DFT results

[r²SCAN] Er₃Cu₄Si₄ (Immm, orthorhombic): electrical resistivity at 300 K = 20.0 micro-ohm cm
[r²SCAN] Pt₇Cu (Fm3̄m, cubic): electrical resistivity at 300 K = 9.7 micro-ohm cm
[r²SCAN] Ti4GeN3 (P63/mmc): electrical resistivity at 300 K = 32.0 micro-ohm cm
[r²SCAN] CrB-type ZrAl (Cmcm): electrical resistivity at 300 K = 29.0 micro-ohm cm; vs experiment: resistivity = 105 μΩ cm (293 K)
[r²SCAN] HfNiCuSi₂ (I4̄m2, tetragonal): electrical resistivity at 300 K = 12.0 micro-ohm cm
[r²SCAN] LaFeCoC₂ (I4̄m2, tetragonal): electrical resistivity at 300 K = 19.0 micro-ohm cm
[r²SCAN] C40 TaSi₂: electrical resistivity at 300 K = 29.0 micro-ohm cm; vs experiment: resistivity = 46.1 μΩ cm (hexagonal)
[r²SCAN] Ag: electrical resistivity at 300 K = 1.8 micro-ohm cm; vs experiment: resistivity = 1.6 μΩ cm (fcc, 293 K)
[r²SCAN] NaPt₃B (P6/mmm, hexagonal): electrical resistivity at 300 K = 8.0 micro-ohm cm
[r²SCAN] Mg₂ZrN₂ (P3̄m1, trigonal): electrical resistivity at 300 K = 17.0 micro-ohm cm
[GGA-PBEsol] CaFe4Al8 (I4/mmm): electrical resistivity at 300 K = 23.0 micro-ohm cm
[r²SCAN] Sc4As3Se (Cmmm): electrical resistivity at 300 K = 17.0 micro-ohm cm